Calculated properties

We ran r²SCAN on r²SCAN+rVV10 geometries on a surface Mo atom (bonded to O and 10 Mo, and to C of the adsorbate; 1.0 Å below the adsorbate-free surface's top heavy atom; one of 2 alike) beside reacted W(CO)6 (split into C5O5W (on Mo and O) and CO (on Mo)) on Mo(110), with half a layer of O in threefold hollows (2×1) (coverage 0.89 per nm²) (remark: other products may be lower) and found that its atoms-in-molecules (AIM) charge on Mo in the ground state is 0.64 e and its Bader charge on core-ionised Mo, counting the hole's positive charge is 0.19 e.